Calculated properties

r2SCAN predicts that AsCu₆(213̄0) (space group P6₃/m) has a surface energy σ of 1.09 J m-2.